HSE06 hybrid DFT gives ordered Mg₀.₆Zn₀.₂Hg₀.₂S₀.₂Te₀.₈ [#8] (remark: doubtful: the cell and its end members may not have kept one structure) an energy of mixing from Mg3Zn2STe4 and Mg3Hg2STe4 in the R3m structure of -2.541 meV/atom.